Calculated properties

MgGa2SiN4 [I-42m]; r2SCAN+rVV10; net magnetic moment: 0.00 μB per atom
Hg3As4O12I2 [P-1]; HSE06 hybrid DFT; computed band gap: 1.88 eV